Calculated properties

Calculations on SnTlBr3 in R3c with DFT-HSE06 yield a calculated bandgap energy of 3.37 eV. Calculations on CdFr2H4 in Pnma with DFT-r2SCAN yield a calculated bandgap energy of 3.99 eV. With DFT-HSE06, we obtain for NiErP in P6_3/mmc (remark: 4f levels left out) a calculated bandgap energy of 0.00 eV. With DFT-HSE06, we obtain for Au4Br3Cl in Cmm2 a calculated bandgap energy of 2.54 eV.